Calculated properties

crystal & symmetry & case & theory & result \\
\hline
PtNi2 & #164 & lattice parameters set to Ir2Pt values & PET-OMat-S (machine-learned potential) & elastic modulus C44 34.37 GPa; ν_H 0.254; aggregate compressional wave velocity V_P 3.548 km/s; speed of sound (shear waves, polycrystal) 2.037 km/s; Debye temperature (elastic) 274.0 K \\
NiZr2As2 & #194 & - & DFT-HSE06 & N(E) within ~0.2 eV of E_F 0.140 states/eV per atom \\